DFT results

pristine (-111) facet of m-HfO2, F atom (bonded to C, and to Hf of the surface) of intact adsorbed CHF3, coverage = 0.76/nm2
functional: HSE06 ΔSCF on r²SCAN+rVV10 geometries
remark: not checked against measurements
core-level F 1s binding-energy shift (relative to F bonded to C in gaseous CHF3): -0.74 eV